First-principles data

Q: What does r²SCAN give for NaBiS2 (R-3m)?
A: The magnetic moment is 0.00 Bohr magnetons per atom.

Q: What does r²SCAN give for Nb2Pd (Fmmm)?
A: The magnetic moment is 0.00 Bohr magnetons per atom.